Relaxed structures from a DFT study of Ga on Si's site at the Si core of the basal 90° Shockley partial in SiC (P63mc)

They can include metastable forms and reference structures, such as a clean host or a free molecule. Learned potentials proposed many of the starting structures, and made any amorphous part.

The defect in the dipole's cell (C448GaSi447, charge +1), relaxed in r2SCAN:
896
Lattice="19.5304 -20.1947 -1.4829 17.7455 20.1947 1.5496 0 0 12.3107" pbc="T T T"
C 7.01 -2.978 -0.083
Si 5.331 -2.253 -0.101
C 19.095 -17.971 -0.025
Si 20.898 -17.346 -0.029
C 20.98 -15.452 -0.006
C 15.682 -15.423 -0.003
Si 17.461 -14.8 -0.001
Si 22.774 -14.829 -0.002
C 17.497 -12.907 0.018
C 22.813 -12.923 0.023
Si 15.736 -12.272 0.019
Si 21.04 -12.288 0.022
Si 26.388 -12.319 0.045
C 10.429 -10.411 0.027
C 15.736 -10.394 0.037
C 21.051 -10.392 0.04
Si 13.963 -9.775 0.036
Si 19.272 -9.76 0.041
Si 24.618 -9.753 0.047
C 8.648 -7.948 0.006
Si 10.42 -7.353 0.039
C 31.809 -5.324 0.037
Si 6.934 -4.85 -0.032
Si 28.178 -4.592 0.035
C 33.72 -2.809 0.006
C 28.166 -2.619 0.007
Si 31.944 -2.164 -0.006
C 26.398 -10.401 0.05
C 13.941 -7.897 0.053
C 19.251 -7.863 0.059
C 24.614 -7.835 0.06
C 29.972 -7.832 0.052
Si 15.697 -7.256 0.06
Si 21.023 -7.232 0.062
Si 26.398 -7.188 0.061
C 10.412 -5.505 0.062
C 15.646 -5.373 0.083
C 20.971 -5.338 0.08
C 26.382 -5.264 0.071
Si 12.139 -4.816 0.084
Si 17.393 -4.727 0.085
Si 22.74 -4.696 0.084
C 12.084 -2.932 0.13
C 17.281 -2.834 0.106
C 22.63 -2.797 0.11
Si 15.483 -2.218 0.119
Si 20.797 -2.188 0.107
Si 26.238 -2.105 0.097
C 15.259 -0.333 0.146
C 20.586 -0.303 0.125
Si 18.772 0.324 0.12
Si 24.019 0.382 0.134
Si 10.32 -2.406 0.156
C 25.829 -0.232 0.196
Si 13.429 0.279 0.194
C 9.897 -0.573 0.452
C 8.309 -0.558 1.101
C 4.434 -2.874 1.45
Si 7.889 -2.39 1.442
C 2.927 -0.318 1.417
Si 4.757 0.292 1.368
C 4.935 2.183 1.432
Si 6.777 2.766 1.439
Si 18.242 -17.331 1.516
C 23.654 -15.473 1.533
C 18.324 -15.441 1.534
Si 14.834 -14.772 1.54
Si 20.109 -14.812 1.536
Si 7.766 -7.346 1.539
C 7.779 -5.492 1.522
C 30.975 -2.754 1.545
Si 2.711 -2.213 1.455
Si 34.661 -2.188 1.535
Si 29.163 -2.1 1.544
C 34.864 -0.292 1.505
C 29.393 -0.225 1.478
Si 36.676 0.333 1.51
Si 31.374 0.417 1.473
C 31.559 2.287 1.522
Si 33.353 2.888 1.527
Si 28.185 3.025 1.52
C 6.818 4.675 1.494
Si 29.947 5.456 1.546
Si 10.429 10.431 1.543
C 15.799 12.309 1.533
C 21.099 12.285 1.535
Si 17.583 12.932 1.53
Si 22.87 12.89 1.536
Si 12.241 12.967 1.533
C 17.642 14.825 1.51
C 22.907 14.765 1.513
Si 14.094 15.482 1.51
Si 19.433 15.452 1.504
C 19.55 17.35 1.474
Si 17.806 17.995 1.478
C 14.854 -12.893 1.556
C 20.149 -12.913 1.557
C 25.487 -12.948 1.577
Si 13.09 -12.266 1.558
Si 18.383 -12.281 1.559
Si 23.711 -12.298 1.567
C 13.087 -10.402 1.571
C 18.388 -10.393 1.576
C 23.724 -10.392 1.582
Si 11.313 -9.801 1.569
Si 16.614 -9.762 1.578
Si 21.942 -9.757 1.582
Si 27.29 -9.755 1.592
C 11.302 -7.941 1.578
C 16.589 -7.873 1.596
C 21.929 -7.851 1.598
C 27.295 -7.826 1.598
Si 13.054 -7.294 1.593
Si 18.352 -7.242 1.6
Si 23.708 -7.215 1.601
Si 29.079 -7.184 1.589
C 13.02 -5.422 1.618
C 18.297 -5.354 1.62
C 23.67 -5.311 1.618
C 29.09 -5.25 1.579
Si 9.542 -4.915 1.602
Si 14.753 -4.75 1.626
Si 20.055 -4.715 1.623
Si 25.451 -4.656 1.62
Si 30.917 -4.669 1.569
C 19.939 -2.821 1.642
Si 18.127 -2.202 1.646
C 10.511 2.085 1.648
C 15.941 2.202 1.645
C 21.258 2.231 1.634
C 26.447 2.372 1.612
Si 12.304 2.768 1.645
Si 17.702 2.838 1.632
Si 22.988 2.889 1.625
C 12.237 4.671 1.602
C 17.617 4.726 1.605
C 22.925 4.765 1.603
C 28.174 4.868 1.565
Si 8.626 5.284 1.56
Si 14.02 5.33 1.6
Si 19.379 5.367 1.6
Si 24.665 5.437 1.591
C 8.635 7.216 1.554
C 13.992 7.238 1.577
C 19.34 7.259 1.579
C 24.645 7.303 1.578
C 29.952 7.322 1.567
Si 12.204 7.86 1.569
Si 17.558 7.88 1.576
Si 22.869 7.899 1.577
Si 28.18 7.929 1.569
C 12.206 9.774 1.551
C 17.55 9.771 1.557
C 22.856 9.768 1.562
Si 15.776 10.406 1.552
Si 21.088 10.399 1.555
Si 26.397 10.385 1.566
C 9.557 -3.085 1.666
C 14.653 -2.858 1.656
C 25.371 -2.743 1.651
Si 12.868 -2.259 1.678
Si 23.501 -2.165 1.651
C 17.926 -0.316 1.66
C 23.253 -0.276 1.691
Si 16.108 0.309 1.676
Si 21.426 0.343 1.665
Si 26.459 0.566 1.693
C 12.579 -0.377 1.76
Si 10.705 0.186 1.891
Si 7.491 0.207 2.748
C 5.618 -0.36 2.878
Si 20.9 -17.346 3.048
Si 6.934 -4.85 3.046
C 7.01 -2.977 2.994
Si 5.332 -2.253 2.976
C 32.211 -0.261 3.006
Si 2.07 0.321 2.965
Si 34.031 0.352 3.037
Si 29.057 0.582 3.025
C 7.684 2.104 2.968
C 2.236 2.212 2.987
Si 4.054 2.825 2.979
Si 5.929 5.33 3.035
C 20.287 14.808 3.047
Si 22.069 15.424 3.043
Si 16.776 15.465 3.045
C 16.887 17.364 3.022
C 19.098 -17.97 3.052
C 20.981 -15.452 3.071
C 15.687 -15.421 3.075
Si 17.464 -14.798 3.077
Si 22.775 -14.828 3.076
C 17.498 -12.906 3.095
C 22.813 -12.923 3.101
Si 15.736 -12.272 3.098
Si 21.041 -12.287 3.1
Si 26.388 -12.319 3.123
C 10.429 -10.41 3.105
C 15.736 -10.394 3.113
C 21.052 -10.391 3.117
C 26.398 -10.401 3.128
Si 13.963 -9.775 3.114
Si 19.272 -9.76 3.119
Si 24.618 -9.753 3.125
C 8.648 -7.948 3.084
C 13.941 -7.897 3.13
C 19.251 -7.863 3.136
C 24.615 -7.835 3.138
C 29.973 -7.832 3.13
Si 10.42 -7.352 3.116
Si 15.697 -7.256 3.138
Si 21.023 -7.232 3.14
Si 26.398 -7.19 3.14
C 10.412 -5.505 3.14
C 31.81 -5.319 3.109
Si 28.185 -4.612 3.126
C 33.726 -2.81 3.081
C 28.182 -2.653 3.111
Si 31.958 -2.159 3.07
C 34.196 2.241 3.062
C 28.985 2.388 3.088
Si 9.544 2.691 3.138
Si 30.779 2.96 3.077
C 9.527 4.624 3.118
C 14.937 4.709 3.144
C 20.278 4.739 3.143
C 25.554 4.829 3.129
C 30.803 4.82 3.089
Si 11.32 5.294 3.131
Si 16.709 5.354 3.139
Si 22.03 5.387 3.138
Si 27.304 5.48 3.103
C 11.31 7.217 3.11
C 16.672 7.251 3.117
C 21.996 7.269 3.118
C 27.295 7.334 3.108
Si 9.53 7.86 3.094
Si 14.884 7.871 3.113
Si 20.219 7.886 3.115
Si 25.52 7.92 3.113
C 9.536 9.784 3.083
C 14.882 9.77 3.093
C 20.207 9.768 3.097
C 25.511 9.778 3.106
Si 13.105 10.412 3.088
Si 18.437 10.404 3.092
Si 23.737 10.39 3.098
C 13.126 12.324 3.073
C 18.457 12.3 3.072
C 23.739 12.262 3.08
Si 14.919 12.942 3.069
Si 20.233 12.92 3.07
C 14.972 14.841 3.051
C 15.646 -5.373 3.16
C 20.972 -5.339 3.157
C 26.385 -5.267 3.151
Si 12.139 -4.816 3.161
Si 17.393 -4.727 3.163
Si 22.74 -4.697 3.161
C 12.084 -2.932 3.208
C 17.28 -2.835 3.183
C 22.63 -2.799 3.182
Si 10.32 -2.406 3.233
Si 15.482 -2.218 3.196
Si 20.798 -2.191 3.181
Si 26.288 -2.118 3.186
C 15.258 -0.333 3.223
C 20.591 -0.304 3.197
Si 18.774 0.324 3.194
Si 24.071 0.405 3.225
C 13.247 2.17 3.196
C 18.611 2.215 3.173
C 23.884 2.273 3.171
Si 15.02 2.818 3.178
Si 20.359 2.855 3.167
Si 25.586 2.978 3.178
C 26.084 -0.209 3.299
Si 13.428 0.279 3.272
C 9.897 -0.573 3.529
C 8.309 -0.558 4.179
Si 4.757 0.293 4.446
C 4.435 -2.875 4.527
Si 7.889 -2.39 4.52
Si 2.711 -2.213 4.532
C 2.927 -0.318 4.494
C 29.668 -0.216 4.51
C 4.936 2.183 4.51
Si 6.777 2.766 4.517
C 18 19.891 4.529
Si 18.247 -17.331 4.596
C 23.655 -15.472 4.611
C 18.327 -15.44 4.612
Si 14.835 -14.77 4.619
Si 20.11 -14.811 4.614
C 14.857 -12.89 4.634
C 20.15 -12.913 4.635
Si 13.092 -12.265 4.637
Si 18.383 -12.281 4.637
Si 23.711 -12.298 4.645
C 13.088 -10.401 4.649
Si 11.313 -9.8 4.647
Si 7.766 -7.346 4.617
C 7.779 -5.492 4.6
C 31.004 -2.77 4.626
Si 34.666 -2.188 4.614
Si 29.22 -2.09 4.615
C 34.871 -0.291 4.58
Si 36.682 0.333 4.587
Si 31.463 0.39 4.57
C 31.588 2.278 4.604
Si 33.368 2.889 4.609
C 6.819 4.675 4.572
C 28.179 4.88 4.634
Si 8.626 5.284 4.638
Si 29.949 5.463 4.636
C 8.635 7.216 4.632
C 29.953 7.326 4.645
Si 12.204 7.86 4.646
Si 28.179 7.931 4.648
C 12.206 9.774 4.629
C 17.55 9.771 4.634
C 22.856 9.768 4.639
Si 10.43 10.431 4.621
Si 15.776 10.406 4.629
Si 21.088 10.399 4.633
Si 26.397 10.386 4.644
C 15.799 12.309 4.61
C 21.099 12.285 4.613
Si 17.583 12.931 4.607
Si 22.87 12.89 4.614
Si 12.241 12.968 4.608
C 17.642 14.825 4.587
C 22.907 14.766 4.59
Si 14.097 15.482 4.587
Si 19.433 15.452 4.581
C 19.55 17.35 4.551
Si 17.807 17.995 4.554
C 25.487 -12.948 4.655
C 18.388 -10.393 4.654
C 23.724 -10.392 4.66
Si 16.614 -9.763 4.656
Si 21.942 -9.756 4.66
Si 27.291 -9.755 4.671
C 11.302 -7.941 4.656
C 16.589 -7.873 4.674
C 21.929 -7.851 4.676
C 27.296 -7.825 4.676
Si 13.054 -7.294 4.671
Si 18.352 -7.242 4.678
Si 23.708 -7.214 4.679
Si 29.082 -7.186 4.671
C 13.02 -5.421 4.696
C 18.297 -5.354 4.697
C 23.67 -5.31 4.694
C 29.097 -5.252 4.664
Si 9.542 -4.915 4.68
Si 14.753 -4.75 4.704
Si 20.055 -4.715 4.7
Si 25.451 -4.652 4.696
Si 30.929 -4.674 4.651
C 9.557 -3.085 4.744
C 14.653 -2.858 4.734
C 19.939 -2.821 4.717
C 25.371 -2.739 4.715
Si 18.127 -2.202 4.722
Si 23.506 -2.167 4.719
C 17.926 -0.317 4.733
C 23.28 -0.279 4.748
Si 21.437 0.343 4.728
C 10.51 2.085 4.725
C 15.941 2.202 4.721
C 21.26 2.23 4.707
C 26.437 2.397 4.719
Si 12.304 2.768 4.722
Si 17.702 2.838 4.708
Si 22.99 2.885 4.714
Si 28.163 3.045 4.653
C 12.237 4.671 4.679
C 17.616 4.726 4.682
C 22.925 4.763 4.679
Si 14.02 5.33 4.677
Si 19.378 5.367 4.677
Si 24.665 5.436 4.671
C 13.992 7.238 4.654
C 19.34 7.259 4.657
C 24.644 7.302 4.653
Si 17.558 7.88 4.653
Si 22.868 7.898 4.654
Si 12.868 -2.259 4.756
C 12.579 -0.377 4.838
Si 16.108 0.309 4.751
Si 10.705 0.186 4.968
Si 26.677 0.567 4.972
Si 7.491 0.207 5.827
C 5.617 -0.359 5.957
Si 2.071 0.321 6.042
Si 28.851 0.567 5.972
C 7.684 2.105 6.046
C 19.102 -17.97 6.131
Si 20.901 -17.345 6.127
C 20.982 -15.451 6.149
Si 6.933 -4.85 6.124
C 7.01 -2.977 6.072
Si 5.331 -2.253 6.054
C 32.256 -0.27 6.102
Si 34.051 0.349 6.127
C 2.238 2.213 6.065
C 34.206 2.24 6.143
Si 4.054 2.825 6.057
Si 5.929 5.33 6.113
C 13.126 12.326 6.15
C 18.456 12.3 6.149
Si 14.919 12.942 6.146
Si 20.233 12.92 6.147
C 14.974 14.84 6.128
C 20.287 14.808 6.125
Si 22.069 15.424 6.12
Si 16.777 15.464 6.123
C 16.891 17.363 6.099
C 15.688 -15.423 6.152
Si 17.463 -14.799 6.155
Si 22.775 -14.828 6.154
C 17.498 -12.907 6.173
C 22.813 -12.923 6.179
Si 15.737 -12.272 6.176
Si 21.041 -12.287 6.178
Si 26.388 -12.319 6.201
C 10.429 -10.409 6.182
C 15.736 -10.394 6.191
C 21.051 -10.391 6.195
C 26.398 -10.4 6.206
Si 13.963 -9.774 6.192
Si 19.272 -9.76 6.197
Si 24.619 -9.752 6.203
C 8.647 -7.948 6.161
C 13.942 -7.897 6.208
C 19.251 -7.862 6.214
C 24.616 -7.833 6.215
C 29.974 -7.833 6.21
Si 10.42 -7.352 6.194
Si 15.697 -7.256 6.215
Si 21.023 -7.232 6.217
Si 26.399 -7.185 6.217
C 10.412 -5.505 6.218
C 15.646 -5.373 6.238
C 20.971 -5.338 6.234
C 26.385 -5.259 6.227
C 31.814 -5.322 6.191
Si 12.139 -4.816 6.239
Si 17.393 -4.727 6.24
Si 22.74 -4.696 6.237
Si 28.182 -4.589 6.198
C 33.738 -2.816 6.16
C 28.174 -2.606 6.17
Si 31.974 -2.16 6.157
C 18.609 2.215 6.248
C 29.017 2.41 6.153
Si 9.544 2.691 6.216
Si 20.357 2.854 6.243
Si 30.775 2.956 6.154
C 9.527 4.624 6.195
C 14.937 4.709 6.222
C 20.277 4.738 6.218
C 25.545 4.838 6.211
C 30.814 4.824 6.165
Si 11.32 5.294 6.209
Si 16.709 5.353 6.217
Si 22.029 5.387 6.215
Si 27.299 5.478 6.183
C 11.31 7.217 6.187
C 16.672 7.251 6.195
C 21.996 7.27 6.195
C 27.294 7.334 6.184
Si 9.53 7.86 6.172
Si 14.884 7.871 6.19
Si 20.218 7.886 6.192
Si 25.519 7.92 6.19
C 9.537 9.784 6.161
C 14.882 9.771 6.171
C 20.207 9.769 6.175
C 25.51 9.778 6.183
Si 13.105 10.412 6.165
Si 18.437 10.404 6.169
Si 23.736 10.391 6.176
C 23.738 12.262 6.157
C 12.084 -2.932 6.286
C 17.281 -2.834 6.26
C 22.63 -2.797 6.253
Si 10.32 -2.406 6.311
Si 15.483 -2.218 6.274
Si 20.799 -2.189 6.254
Si 26.233 -2.083 6.271
C 15.259 -0.333 6.3
C 20.593 -0.303 6.262
Si 13.429 0.279 6.349
Si 18.776 0.324 6.265
Si 24.058 0.373 6.325
C 13.247 2.17 6.273
C 23.869 2.262 6.253
Si 15.02 2.818 6.255
Si 25.566 2.981 6.254
C 25.847 -0.225 6.413
C 9.897 -0.573 6.607
C 8.309 -0.558 7.257
C 29.621 -0.192 7.503
Si 4.756 0.293 7.524
C 4.434 -2.874 7.606
Si 7.889 -2.39 7.598
Si 2.71 -2.213 7.611
C 2.925 -0.318 7.574
Si 31.416 0.385 7.621
C 4.935 2.183 7.588
Si 6.776 2.766 7.595
C 6.818 4.675 7.65
C 19.552 17.349 7.629
Si 17.809 17.995 7.632
C 18.003 19.891 7.607
Si 18.244 -17.332 7.673
C 23.654 -15.473 7.689
C 18.327 -15.441 7.69
Si 14.831 -14.774 7.694
Si 20.109 -14.812 7.692
C 14.856 -12.892 7.711
C 20.15 -12.913 7.713
C 25.487 -12.948 7.732
Si 13.092 -12.266 7.713
Si 18.383 -12.282 7.715
Si 23.711 -12.298 7.723
C 13.088 -10.401 7.726
C 18.388 -10.393 7.732
C 23.724 -10.391 7.737
Si 11.313 -9.801 7.724
Si 16.614 -9.762 7.733
Si 21.941 -9.757 7.738
Si 27.291 -9.753 7.748
C 11.302 -7.941 7.734
Si 7.766 -7.346 7.694
Si 13.054 -7.294 7.749
Si 29.08 -7.18 7.746
C 7.779 -5.492 7.677
C 29.093 -5.243 7.736
Si 30.925 -4.666 7.728
C 30.998 -2.761 7.701
Si 34.672 -2.188 7.694
Si 29.209 -2.052 7.678
C 34.889 -0.293 7.664
Si 36.687 0.333 7.668
C 31.587 2.275 7.677
Si 33.362 2.884 7.686
Si 28.165 3.027 7.71
C 28.177 4.874 7.709
Si 8.626 5.284 7.716
Si 24.658 5.443 7.746
Si 29.947 5.458 7.709
C 8.635 7.216 7.71
C 13.992 7.237 7.732
C 19.34 7.258 7.734
C 24.641 7.308 7.731
C 29.953 7.325 7.722
Si 12.204 7.86 7.724
Si 17.558 7.88 7.731
Si 22.867 7.901 7.731
Si 28.18 7.931 7.724
C 12.207 9.774 7.706
C 17.55 9.771 7.712
C 22.855 9.77 7.717
Si 10.43 10.431 7.7
Si 15.776 10.406 7.707
Si 21.087 10.4 7.711
Si 26.396 10.386 7.722
C 15.799 12.308 7.688
C 21.098 12.285 7.69
Si 17.584 12.931 7.685
Si 22.87 12.89 7.691
Si 12.243 12.967 7.688
C 17.643 14.824 7.665
C 22.907 14.766 7.668
Si 14.101 15.48 7.666
Si 19.434 15.452 7.659
C 16.589 -7.873 7.751
C 21.928 -7.852 7.753
C 27.296 -7.823 7.753
Si 18.352 -7.242 7.755
Si 23.706 -7.214 7.757
C 13.02 -5.422 7.774
C 18.297 -5.353 7.775
C 23.665 -5.312 7.772
Si 9.542 -4.915 7.758
Si 14.753 -4.75 7.781
Si 20.055 -4.714 7.777
Si 25.445 -4.653 7.775
C 9.557 -3.085 7.822
C 14.654 -2.858 7.811
C 19.941 -2.819 7.793
C 25.35 -2.752 7.798
Si 12.868 -2.259 7.834
Si 18.129 -2.201 7.799
Si 23.487 -2.159 7.8
C 17.929 -0.315 7.809
C 23.206 -0.281 7.832
Si 16.11 0.31 7.828
Si 21.414 0.34 7.81
C 10.511 2.085 7.803
C 15.941 2.202 7.798
C 21.247 2.231 7.785
C 26.429 2.389 7.783
Si 12.305 2.768 7.8
Si 17.702 2.838 7.786
Si 22.98 2.882 7.784
C 12.238 4.671 7.757
C 17.616 4.726 7.759
C 22.919 4.765 7.756
Si 14.021 5.33 7.755
Si 19.379 5.367 7.755
C 12.58 -0.377 7.915
Si 10.706 0.186 8.046
Si 26.617 0.539 8.008
Si 7.491 0.207 8.904
C 5.617 -0.36 9.034
Si 28.821 0.533 9.015
C 7.01 -2.977 9.15
Si 5.331 -2.253 9.132
Si 2.069 0.321 9.124
C 7.684 2.104 9.124
C 2.236 2.212 9.145
Si 4.053 2.825 9.136
C 19.095 -17.97 9.21
Si 20.897 -17.346 9.205
C 20.98 -15.452 9.227
C 15.686 -15.425 9.228
Si 17.461 -14.801 9.231
Si 22.774 -14.829 9.232
C 17.498 -12.907 9.25
C 8.647 -7.948 9.239
Si 6.934 -4.85 9.201
C 33.735 -2.815 9.235
C 28.16 -2.615 9.238
Si 31.968 -2.154 9.23
C 32.254 -0.266 9.159
Si 34.039 0.349 9.194
C 34.204 2.239 9.22
C 29.002 2.389 9.222
Si 30.761 2.943 9.222
C 30.809 4.817 9.24
Si 5.929 5.33 9.19
Si 9.53 7.86 9.25
C 9.536 9.784 9.239
C 14.883 9.77 9.249
Si 13.105 10.412 9.243
Si 18.437 10.404 9.247
C 13.127 12.323 9.228
C 18.456 12.3 9.228
C 23.738 12.262 9.235
Si 14.92 12.941 9.224
Si 20.233 12.92 9.225
C 14.976 14.838 9.207
C 20.287 14.809 9.203
Si 22.068 15.424 9.198
Si 16.779 15.463 9.201
C 16.895 17.361 9.177
C 22.813 -12.923 9.256
Si 15.737 -12.272 9.252
Si 21.04 -12.288 9.255
Si 26.388 -12.319 9.278
C 10.428 -10.411 9.26
C 15.736 -10.393 9.268
C 21.051 -10.392 9.273
C 26.398 -10.4 9.283
Si 13.963 -9.775 9.269
Si 19.272 -9.76 9.274
Si 24.618 -9.752 9.28
C 13.942 -7.897 9.286
C 19.25 -7.863 9.292
C 24.614 -7.834 9.293
C 29.973 -7.831 9.285
Si 10.42 -7.353 9.272
Si 15.697 -7.256 9.293
Si 21.022 -7.232 9.295
Si 26.398 -7.186 9.294
C 10.412 -5.505 9.295
C 15.646 -5.373 9.316
C 20.969 -5.339 9.312
C 26.381 -5.264 9.304
C 31.813 -5.325 9.265
Si 12.139 -4.816 9.317
Si 17.394 -4.726 9.318
Si 22.738 -4.697 9.316
Si 28.176 -4.585 9.27
C 17.282 -2.833 9.338
C 22.623 -2.8 9.337
Si 20.794 -2.187 9.336
Si 26.22 -2.083 9.338
C 20.577 -0.303 9.349
Si 18.77 0.324 9.348
C 18.606 2.215 9.329
C 23.858 2.263 9.324
Si 9.544 2.691 9.294
Si 15.021 2.818 9.334
Si 20.354 2.854 9.321
Si 25.558 2.985 9.31
C 9.527 4.624 9.273
C 14.937 4.709 9.3
C 20.276 4.739 9.298
C 25.541 4.843 9.282
Si 11.32 5.294 9.287
Si 16.71 5.353 9.295
Si 22.028 5.387 9.292
Si 27.296 5.481 9.252
C 11.31 7.217 9.265
C 16.672 7.251 9.273
C 21.996 7.271 9.274
C 27.292 7.337 9.258
Si 14.885 7.871 9.268
Si 20.219 7.886 9.271
Si 25.518 7.921 9.267
C 20.207 9.769 9.253
C 25.509 9.779 9.262
Si 23.736 10.391 9.253
C 12.085 -2.932 9.363
Si 10.32 -2.406 9.389
Si 15.484 -2.218 9.351
C 15.261 -0.333 9.378
Si 13.43 0.279 9.427
Si 24.019 0.37 9.379
C 13.248 2.17 9.351
C 25.782 -0.234 9.457
C 9.897 -0.573 9.685
C 8.309 -0.558 10.334
C 29.67 -0.271 10.478
Si 4.757 0.292 10.602
C 4.434 -2.874 10.683
Si 7.889 -2.39 10.675
Si 2.711 -2.213 10.689
Si 29.22 -2.064 10.728
C 2.927 -0.318 10.652
Si 31.39 0.374 10.668
C 4.935 2.183 10.666
Si 6.777 2.766 10.672
C 6.818 4.674 10.728
C 17.642 14.824 10.744
C 22.907 14.766 10.746
Si 14.099 15.481 10.742
Si 19.433 15.452 10.737
C 19.551 17.35 10.708
Si 17.807 17.995 10.712
C 17.998 19.891 10.693
Si 18.237 -17.333 10.751
C 23.654 -15.473 10.767
C 18.322 -15.442 10.768
Si 14.833 -14.768 10.768
Si 20.107 -14.813 10.77
C 14.858 -12.888 10.788
C 20.149 -12.914 10.79
C 25.486 -12.948 10.81
Si 13.092 -12.267 10.789
Si 18.382 -12.282 10.792
Si 23.711 -12.298 10.801
C 13.087 -10.402 10.805
C 18.388 -10.393 10.81
C 23.724 -10.392 10.815
Si 11.313 -9.801 10.801
Si 16.613 -9.762 10.811
Si 21.941 -9.757 10.815
Si 27.29 -9.754 10.825
C 11.302 -7.941 10.811
C 16.589 -7.873 10.829
C 21.927 -7.852 10.831
C 27.295 -7.825 10.831
Si 7.766 -7.347 10.772
Si 13.054 -7.294 10.826
Si 18.352 -7.242 10.833
Si 23.706 -7.215 10.834
Si 29.079 -7.18 10.822
C 7.779 -5.492 10.755
C 29.092 -5.245 10.81
Si 9.542 -4.915 10.835
Si 30.926 -4.675 10.802
C 31.003 -2.784 10.776
Si 34.66 -2.188 10.771
C 34.856 -0.292 10.751
Si 36.672 0.333 10.751
C 31.579 2.269 10.75
C 26.414 2.407 10.839
Si 33.352 2.882 10.757
Si 28.16 3.036 10.772
C 12.238 4.671 10.835
C 17.616 4.726 10.838
C 22.922 4.765 10.835
C 28.172 4.885 10.776
Si 8.626 5.284 10.794
Si 14.021 5.33 10.833
Si 19.379 5.367 10.833
Si 24.663 5.438 10.822
Si 29.945 5.459 10.781
C 8.635 7.216 10.788
C 13.992 7.238 10.81
C 19.34 7.259 10.813
C 24.644 7.305 10.811
C 29.953 7.326 10.798
Si 12.204 7.861 10.802
Si 17.558 7.88 10.809
Si 22.868 7.899 10.81
Si 28.179 7.928 10.8
C 12.206 9.774 10.784
C 17.55 9.771 10.79
C 22.856 9.769 10.795
Si 10.429 10.432 10.777
Si 15.776 10.406 10.785
Si 21.087 10.399 10.788
Si 26.397 10.385 10.8
C 15.799 12.308 10.767
C 21.099 12.285 10.768
Si 17.583 12.931 10.763
Si 22.87 12.89 10.769
Si 12.242 12.967 10.764
C 13.02 -5.422 10.851
C 18.297 -5.353 10.853
C 23.665 -5.313 10.85
Si 14.753 -4.75 10.859
Si 20.055 -4.714 10.856
Si 25.445 -4.656 10.85
C 9.557 -3.085 10.899
C 14.654 -2.858 10.889
C 19.94 -2.819 10.876
C 25.351 -2.753 10.877
Si 12.869 -2.259 10.911
Si 18.128 -2.201 10.879
Si 23.487 -2.162 10.879
C 17.927 -0.315 10.892
C 23.206 -0.282 10.914
Si 16.109 0.31 10.908
Si 21.408 0.341 10.892
C 10.511 2.085 10.88
C 15.941 2.202 10.877
C 21.248 2.231 10.865
Si 12.305 2.768 10.878
Si 17.702 2.838 10.865
Si 22.981 2.885 10.855
C 12.58 -0.377 10.993
Si 26.594 0.549 10.969
Si 10.706 0.186 11.124
Si 7.491 0.207 11.982
Ga 28.779 0.533 12.011
C 5.618 -0.36 12.112
Si 2.069 0.321 12.199
C 7.684 2.104 12.201
C 2.236 2.212 12.221
Si 4.053 2.825 12.213
C 32.165 -0.267 12.259
Si 34.006 0.351 12.284
C 34.188 2.239 12.299
C 29 2.475 12.292
Si 30.75 2.959 12.281
C 30.816 4.83 12.315
Si 5.929 5.33 12.268
Si 27.305 5.472 12.33
C 11.31 7.217 12.342
C 27.296 7.33 12.341
Si 9.53 7.861 12.327
Si 14.884 7.871 12.346
Si 20.219 7.886 12.348
Si 25.52 7.918 12.347
C 9.536 9.784 12.316
C 14.882 9.771 12.327
C 20.207 9.769 12.33
C 25.511 9.776 12.34
Si 13.105 10.412 12.321
Si 18.437 10.404 12.325
Si 23.737 10.39 12.331
C 13.126 12.325 12.306
C 18.456 12.3 12.305
C 23.739 12.261 12.313
Si 14.919 12.942 12.303
Si 20.233 12.92 12.303
C 14.972 14.84 12.286
C 20.287 14.808 12.281
Si 22.069 15.424 12.276
Si 16.775 15.465 12.279
C 16.887 17.364 12.257
C 13.247 2.17 12.429
C 18.609 2.216 12.408
C 23.868 2.266 12.404
Si 9.544 2.691 12.371
Si 15.02 2.818 12.412
Si 20.357 2.854 12.4
Si 25.567 2.983 12.363
C 9.527 4.624 12.351
C 14.937 4.709 12.378
C 20.278 4.739 12.377
C 25.548 4.835 12.367
Si 11.32 5.294 12.364
Si 16.709 5.353 12.373
Si 22.03 5.387 12.37
C 16.672 7.251 12.351
C 21.997 7.27 12.352
C 17.999 19.891 13.766
